{"formula": "Hf4MoIn3", "sg": "P4/mmm", "xc": "DFT-r2SCAN", "⟨q_Bader⟩(Hf) [e]": 0.95, "⟨q_Bader⟩(Mo) [e]": -1.21, "⟨q_Bader⟩(In) [e]": -0.87}
{"formula": "CoNi2RhIr", "sg": "P21/m", "xc": "DFT-r2SCAN", "total DOS at the Fermi energy calculated with SOC [per eV per atom]": 1.07, "atomisation energy per atom including spin-orbit effects [eV per atom]": 5.06}
{"formula": "Ag2Zn4Al3", "sg": "P3m1", "xc": "DFT-r2SCAN", "hyperbolic bandwidth [eV]": 0.00, "average interband ε₂ between 800 and 2500 nm": 111}
{"formula": "4H-NbSe2", "xc": "DFT-HSE06", "maximum magnitude of the atomic-sphere moment μ(Nb) [μB]": 0.60}
{"formula": "Rb4Nb2Si8O23", "sg": "P-1", "xc": "DFT-r2SCAN", "V_zz(Nb) [×10²¹ V/m²]": -7.08, "asymmetry parameter η of the Nb EFG tensor": 0.08, "magnitude of e²qQ/h at the Nb site [MHz]": 54.8, "position of the highest-frequency peak in the niobium NQR spectrum [MHz]": 9.13}
{"formula": "KAcSe4", "sg": "P4/nbm", "xc": "r2SCAN+rVV10", "per-atom electron population of the occupied K(3p) states": 6.0, "occupied K 3p band centre relative to the VBM [eV]": -13.73, "per-atom electron population of the occupied Ac(6d) states": 1.9, "per-atom electron population of the occupied Ac(5f) states": 0.4, "occupied Ac 5f band centre relative to the VBM [eV]": -2.62, "per-atom electron population of the occupied Se(4p) states": 4.4}
{"formula": "NaPd2Ge2", "sg": "I4/mmm", "xc": "DFT-r2SCAN", "magnitude of e²qQ/h at the Pd site [MHz]": 41.4, "position of the highest-frequency peak in the palladium NQR spectrum [MHz]": 12.4, "V_zz(Ge) [×10²¹ V/m²]": 1.04, "asymmetry parameter η of the Ge EFG tensor": 0.00, "magnitude of e²qQ/h at the Ge site [MHz]": 4.91, "position of the highest-frequency peak in the germanium NQR spectrum [MHz]": 0.818}
{"formula": "RbPbCl3", "sg": "R-3", "xc": "r2SCAN+rVV10", "density of states effective mass for electrons [m₀]": 0.87, "effective density of states in the conduction band at 300 K [cm⁻³]": 2e+19, "energy of the next conduction band above the lowest one [eV]": 1.06, "hole effective mass [m₀]": 5.6, "hole density-of-states effective mass [m₀]": 4.3, "VB effective density of states at 300 K [cm⁻³]": 2.2e+20}